Computed values

At the r²SCAN+rVV10 level, C2N2PbS2 in C2/c shows a √⟨u_a²⟩ of N at 298 K of 0.164 Å, a root-mean-square displacement of nitrogen atoms along b at 298 K of 0.152 Å, a √⟨u_c²⟩ of N at 298 K of 0.138 Å, a √⟨u_a²⟩ of S at 298 K of 0.133 Å, a root-mean-square displacement of sulfur atoms along b at 298 K of 0.155 Å and a √⟨u_c²⟩ of S at 298 K of 0.213 Å.
According to r²SCAN+U, Cu2MnF8 in I-42m has a magnetization M of 0.00 μB per atom.
At the r²SCAN with spin–orbit coupling level, conduction electrons in Ca6SSe5 in C2/m shows a largest ratio of power factor to scattering time at 300 K of 11 ×10¹⁰ W/(m K² s), a largest ratio of power factor to scattering time at 600 K of 29 ×10¹⁰ W/(m K² s) and a largest ratio of power factor to scattering time at 900 K of 50 ×10¹⁰ W/(m K² s).
At the r2SCAN meta-GGA level, LaMo2O8Rb in P4/nnc (600 K) shows a median MFP of heat-carrying phonons of 5.1 nm, a median heat-carrier speed of 2.0 km/s and a median relaxation time of heat-carrying phonons of 2.3 ps.